{"compound": "monoclinic hafnium oxide", "space_group": "P21/c", "system": "Sc_{Hf} center, charge +1, spin 1, about C1 symmetry, nucleus: Hf with 7 O at 2.04 to 2.24 Å, 2.16 Å from the atom with the most spin", "method": "DD-PBE0 on HSE06 geometries", "remark": "a lower, rearranged state exists; the isotropic part lacks core polarization", "A_iso(¹⁷⁷Hf) [MHz]": -8.71, "¹⁷⁷Hf anisotropic hyperfine parameter b (A∥ = a + 2b) [MHz]": -0.39}
{"compound": "ordered Hf0.5Zr0.5O2", "space_group": "Pc", "system": "C_{O}–N_{O} center, polar orthorhombic phase, Hf and Zr in alternate (001) planes, charge 0, spin 1/2, on the O site with 2 Hf and 2 Zr at a mean 2.19 Å and the O site with 2 Hf and 2 Zr at a mean 2.19 Å, about C1 symmetry, nucleus: Hf with 6 O at 2.02 to 2.22 Å and 1 N at 2.41 Å, 3.63 Å from the atom with the most spin", "method": "DD-PBE0 on HSE06 geometries", "remark": "the isotropic part lacks core polarization", "A_iso(¹⁷⁷Hf) [MHz]": 34.7, "¹⁷⁷Hf anisotropic hyperfine parameter b (A∥ = a + 2b) [MHz]": 2.07}